{"formula": "monoclinic ZrO₂", "case": "Mg–Si defect pair (Mg_{Zr}–Si_{Zr}), charge -2, C1 symmetry, local vibrational mode: the highest of 3", "xc": "RPBE at r2SCAN's lattice", "remark": "its lab check passed, but had no case like this; the structure may be metastable in r2SCAN", "harm. freq. [1/cm]": 885}
{"formula": "single vanadium adatom on a bare InP(110) surface", "xc": "r2SCAN+rVV10", "remark": "this method missed its lab check on metal adatoms; functionals disagree on its spin; one such structure, met by chance", "E_ads relative to the isolated atom, incorporated or surface-restructured configuration [eV]": -3.902}
{"formula": "3-atom Mn nanocluster on the CH₃-capped Si(111) surface, one CH₃ per top Si atom", "xc": "r2SCAN+rVV10", "remark": "this method missed its lab check; reactions weren't searched for, so a lower one may exist", "ΔE (surface-bond-breaking vs lowest-energy intact configuration) [eV]": -4.19}
{"formula": "amorphous In-Ga-Zn oxide (In:Ga:Zn = 1:4:1)", "case": "O atom (bonded to 3 Ga; 3.19 Å from the defect) at an O vacancy holding two H (charge 0; as two H on metals; the missing O was bonded to 3 Ga and 1 Zn; nearest metals Ga at 1.7 Å, Ga at 2.0 Å, Ga at 2.4 Å, Zn at 2.7 Å and Ga at 3.5 Å)", "xc": "HSE06 on r2SCAN geometries", "remark": "such values missed their lab check; a learned potential made the glass", "¹⁷O QCC (C_Q) [MHz]": 6.14}
{"formula": "non-crystalline In-Ga oxide of metal composition In:Ga = 1:1", "case": "O atom (bonded to 2 In and 1 Ga; 2.88 Å from the defect) at an O vacancy holding two H (charge 0; as two H on metals; the missing O was bonded to 2 In and 2 Ga; nearest metals Ga at 2.2 Å, Ga at 2.2 Å, In at 2.3 Å, In at 2.8 Å and In at 3.4 Å)", "xc": "LAK on r2SCAN geometries", "remark": "such values missed their lab check; a learned potential made the glass", "¹⁷O QCC (C_Q) [MHz]": 5.73}
{"formula": "non-crystalline In–Ga–Zn oxide with [In]:[Ga]:[Zn] = 3:1:1", "case": "Ga atom (neighbours O at 1.81, 1.83, 1.86 and 1.88 Å; nearest metal Zn at 3.01 Å), quenched sample no. 8, free of defects", "xc": "r2SCAN", "remark": "not checked against measurements; a learned potential made the glass", "initial-state gallium 1s core-electron binding energy minus its mean value in the film without defects [eV]": -0.38}
{"formula": "thermal AB-cycle ALD of Ni₂Al₃ (A = Ni(CH₂CHCH₂)₂, B = Al(CH₃)₃) on Al-terminated Ni₂Al₃(101̄1)", "case": "doses: 10 Pa for 2 s then 100 Pa for 10 s, with 5 s purges", "xc": "a mean-field microkinetic model on optB88-vdW//rev-vdW-DF2 (worse than guessing on published processes)", "remark": "this model missed its lab check; growth from the precursor alone may be false; the precursor already loosens a ligand as it lands; the model has no sink for the precursor's carbon, so any that stays limits growth; saturation is unsure, as dense layers rebuild the surface; no growth of Ni2Al3, with solid C favoured; that may be false, as this functional puts deposition too far uphill", "net Al atom uptake per ALD cycle at 100 °C [atoms/nm²]": 0.00, "net Ni atom uptake per ALD cycle at 100 °C [atoms/nm²]": 0.0066, "net Al atom uptake per ALD cycle at 300 °C [atoms/nm²]": 0.0079, "net Ni atom uptake per ALD cycle at 300 °C [atoms/nm²]": 0.00}
{"formula": "surface reaction CH₃OH* → CH₃* + OH* on the (110) facet of Mo precovered with 2.3 acac nm⁻²", "case": "1.75 nm² cell, acac: acetylacetonate", "xc": "optB88-vdW//rev-vdW-DF2", "remark": "the same calculation in rev-vdW-DF2 missed its lab check on clean surfaces' barriers; the layer rearranges into a lower form than its reference; the layer has a lower arrangement that the search missed; the barrier may be too low, as DFT didn't follow the whole path", "reverse barrier referenced to the products adsorbed separately [eV]": 2.84}